We ran r²SCAN+U on triclinic V3BaO8 (P-1) and found that its n-type DOS effective mass is 3.6 m_e, its N_C (300 K) is 1.7e+20 cm^-3, its spacing of the two lowest conduction bands in the spin channel of the CBM is 0.10 eV, its exchange splitting between the conduction band minima of the two spin channels is 0.51 eV, its hole effective mass m_p* is 12 m_e and its effective hole mass for density of states calculations is 9.8 m_e.

When tetragonal Rh2NiFe (P4/mmm) is calculated with r²SCAN + SOC, the anisotropy constant K is 1.35 MJ/m³, the E_MAE is 0.21 meV per magnetic atom, the μ₀H_a is 2.7 T, the magnetic hardness parameter is 1.04, the theoretical maximum energy product is 311 kJ/m³ and the total spin magnetisation (μ₀M_spin) is 1.25 T.

We ran r2SCAN meta-GGA on Ca3Pd4Bi2As2 (P-3m1) and found that its average QTAIM atomic volume of Ca is 13.4 Å^3, its average QTAIM atomic volume of Pd is 23.5 Å^3, its average QTAIM atomic volume of Bi is 28.2 Å^3 and its average QTAIM atomic volume of As is 25.3 Å^3.

When monoclinic Ru2SrRbO8 (C2/m) is calculated with HSE06 hybrid DFT, the maximum absolute local magnetic moment on Ru (atomic-sphere integration) is 0.61 Bohr magnetons and the maximum absolute local magnetic moment on O (atomic-sphere integration) is 0.16 Bohr magnetons.

We ran r2SCAN meta-GGA on tetragonal PdMo4V5 (P4/mmm) and found that its V 3d electron count per atom (filled states) is 3.8, its barycentre of the filled part of the V 3d band referenced to the Fermi energy is -1.75 eV, its Mo 4d electron count per atom (filled states) is 5.4, its barycentre of the filled part of the Mo 4d band referenced to the Fermi energy is -2.25 eV, its Pd 4d electron count per atom (filled states) is 9.2 and its barycentre of the filled part of the Pd 4d band referenced to the Fermi energy is -3.91 eV.

When orthorhombic Ga8Pt3Pd2 (Cmmm) is calculated with r2SCAN meta-GGA, the real part of the dielectric constant at a wavelength of 633 nm is -8.5 and the Im(ε) at 633 nm is 16.

We ran r2SCAN meta-GGA on tetragonal Re3Dy2Si5 (P4/mnc) and found that its Dy 5d electron count per atom (filled states) is 2.3, its barycentre of the filled part of the Dy 5d band referenced to the Fermi energy is -3.08 eV, its Re 5d electron count per atom (filled states) is 6.3, its barycentre of the filled part of the Re 5d band referenced to the Fermi energy is -2.85 eV, its Si 3p electron count per atom (filled states) is 2.7 and its barycentre of the filled part of the Si 3p band referenced to the Fermi energy is -4.13 eV.

We ran r²SCAN+U on orthorhombic FeF2 (ferrous fluoride) (Pbcn) and found that its hole effective mass along the c axis is 14 m_e and its m_h* along a is 26 m_e.